DFT results

Crystal  Space group  Functional  Remark  Enthalpy of formation [eV per atom]  measured
ordered Sn0.5Ge0.5O2  Cmmm, #65  DFT (PBE)  -  -1.41  -
Ag2NaSbS4  I-42m, #121  DFT-LDA  -  -0.38  -
cesium triiodide  I4/mmm, #139  PET-OMAD-S (machine-learned potential)  doubtful: it includes the strain energy of another functional's geometry  -0.77  CsI3 (orthorhombic, Pnma): formation enthalpy -361 kJ/mol
lithium orthogermanate  Cmcm, #63  MACE-MPA-0 (machine-learned potential)  -  -2.11  -
MnCdS2  P-3m1, #164  DFT (PBE)  not the ground state  -0.47  -
SnGe2O6  C222  DFT (PBE)  -  -1.42  -
CeOS  F-43m  SevenNet-0 (machine-learned potential)  -  -2.24  -
Al4PAsSb2  Ama2, #40  DFT-LDA  -  -0.30  -